{"compound": "Ir₂MnHf₃", "space_group": "No. 123", "system": "(110) facet, 9.2 Å film", "method": "HSE03", "E_vac − E_F [eV]": 4.06}